First-principles data

Br3ClCu2 (space group Pm) by r2SCAN+D3(BJ) → largest spin moment on one atom 0.525 μB
Ca2SSe (space group P4/mmm), (001) plane strained biaxially by +1.5% by r²SCAN → strain normal to the (001) plane -0.502 %
L12 CoNi3 (space group Pm-3m), +2.4% biaxial strain in (001), no Poisson relaxation by SOGGA (remark: without LO-TO splitting) → highest zone-center phonon 270 cm⁻¹
MgZn2WO6 (space group R3) by r²SCAN → elastic constant C13 91.37 GPa, elastic constant C33 249.8 GPa, elastic constant C44 69.74 GPa, Poisson's ratio (Hill average) 0.288, longitudinal speed of sound in a polycrystal 6.191 km/s, transverse speed of sound in a polycrystal 3.376 km/s
Al3Ti4 (space group P6/mmm) by r²SCAN → formation energy -0.4 eV per atom
K2PtS2 (space group Immm), +3% biaxial strain in the (010) plane by M06 → calculated smallest direct gap 3.981 eV
Mg2S5Se3Zn6 (space group P3m1) by r²SCAN → density 4.044 g/cm³, mean distance to the nearest neighbour 2.375 Å, lattice constant a 3.923 Å, lattice constant c 25.82 Å, mean distance from the Mg site to its 4 nearest neighbours 2.485 Å
Cl3HHg (space group P-1) by rVV10 (remark: without LO-TO splitting) → highest zone-center phonon 2551 cm⁻¹
I3Li7O2 (space group I4/mmm) by MACE-MPA-0 (machine-learned potential) → shear modulus (Hill average) 8.52 GPa, Young's modulus (Hill average) 20.33 GPa, elastic constant C11 46.69 GPa, elastic constant C12 8.00 GPa, elastic constant C13 1.51 GPa, elastic constant C33 10.44 GPa
stannite Cu2CdSnS4 (space group I-42m) by HISS → volume 21 Å³ per atom
TiVGe (space group P4/nmm) by MS0 → density of states within about 0.2 eV of the Fermi level 0.526 states/eV per atom
CrFe6Mo2Si3 (space group Immm) by vdW-DF-cx (remark: doubtful: it includes the strain energy of another functional's geometry) → formation energy -0.2 eV per atom